First-principles data

r2SCAN gives diffusion of C-site B via C vacancies in 4H-silicon carbide (-1 charge state) (remark: this method missed its lab check) a hopping barrier within the (0 0 1) plane of 4.20 eV.